| compound | space group | experiment | method | result |
|---|---|---|---|---|
| monoclinic NbSbO5(11-1) surface | No. 9 | - | r2SCAN meta-GGA | surface energy 0.88 J/m2 |
| Heusler SnNi2Mg | - | - | r2SCAN+rVV10 | spin polarisation of the current, negative for the minority spin 0.00 %; root-mean-square Fermi velocity 7.07 10⁵ m/s; lowest plasma frequency of any direction 6.58 eV; resistivity times mean free path 8.2 10⁻¹⁶ Ω m²; resistivity times mean free path, along the best axis 8.2 10⁻¹⁶ Ω m²; resistivity times mean free path, along the worst axis 8.2 10⁻¹⁶ Ω m² |
| orthorhombic Na2SiOS2 | No. 36 | - | HSE06+D3 | calculated band gap 4.67 eV |
| trigonal Nd2GeI2 | No. 164 | - | r2SCAN+rVV10 | lattice thermal conductivity in its best direction at 300 K by the Boltzmann equation in r2SCAN 6.73 W/(m K) |
| Be2Si2As3P | C2 | - | HSE06 with spin-orbit coupling | excess of the least direct gap over the band gap by HSE06 with spin-orbit coupling 0.07 eV; narrowing of HSE06's band gap by spin-orbit coupling 0.08 eV |
| tetragonal copper magnesium tin selenide | No. 121 | density = 5.188 g/cm³ (tetragonal, directly measured density) | r2SCAN meta-GGA | density 5.06 g/cm³; energy above competing phases 20 meV/atom; cohesive energy 3.47 eV/atom |
| K2PtAg3 | R-3m | - | r2SCAN meta-GGA | density 7.44 g/cm³; energy above competing phases 2 meV/atom; cohesive energy 2.75 eV/atom; states at Fermi level 0.25 per eV per atom |
| tetragonal CdMgGe2P4 | No. 82 | - | r2SCAN+rVV10 | density 3.83 g/cm³; energy above competing phases 5 meV/atom; cohesive energy 3.46 eV/atom |
| AuBe5-type Ni5Hf | - | - | r2SCAN+rVV10 | formation energy -0.32 eV/atom |
| monoclinic HgCu2SiSe3S | No. 8 | - | Boltzmann equation in r2SCAN | share of the lattice thermal conductivity that is tunnelling between modes at 300 K by the Boltzmann equation in r2SCAN 7.79 %; ratio of the best direction's lattice thermal conductivity to the worst's at 300 K by the Boltzmann equation in r2SCAN 1.34; lattice thermal conductivity in its worst direction at 300 K by the Boltzmann equation in r2SCAN 1.07 W/(m K); mean width of the phonons, as a share of their frequency, at 300 K by the Boltzmann equation in r2SCAN 4.19 %; mean lattice thermal conductivity in r2SCAN at 300 K 1.29 W/(m K) |
| triclinic Hf3CeO8 | No. 1 | - | r2SCAN, Reuss's bound at 300 K | Reuss bulk modulus at 300 K by r2SCAN 196.5 GPa |
| tetragonal Zn2AgBO4 | No. 121 | - | strained cells' levels (r2SCAN, without spin-orbit coupling) | electrons' deformation potential 5.0 eV |